compound & space group & theory & result \\
\hline
Ba₃Eu₂MoO₉ & C2/m & r²SCAN & avg. Bader charge (Ba) 1.59 e; avg. Bader charge (Eu) 2.02 e; avg. Bader charge (Mo) 2.88 e; avg. Bader charge (O) -1.30 e \\
SrIrIO6 & P312 & r²SCAN & avg. Bader charge (Sr) 1.72 e; avg. Bader charge (Ir) 1.63 e; avg. Bader charge (I) 3.25 e; avg. Bader charge (O) -1.10 e \\